Simulation summary

BaRhZn3 (Imma) | DFT (r2SCAN) | ρ_calc: 6.49 g/cm^3
Ni2Pd3Cu (P4/mmm) | DFT (r2SCAN) | ρ_calc: 10.6 g/cm^3
Ce3Rh4Si4 (Immm) | DFT (r2SCAN) | ρ_calc: 7.61 g/cm^3
Nd3CoAlS7 (P6_3) | DFT (r2SCAN) | ρ_calc: 4.69 g/cm^3